Q: What does GGA-PBE give for SnSi5Ge6 [#6] (+0.8% uniaxial strain along [100])?
A: The calculated band gap is 0.17 eV.

Q: What does HSE give for Sc6GaN7 [#12]?
A: The calculated band gap is 1.27 eV.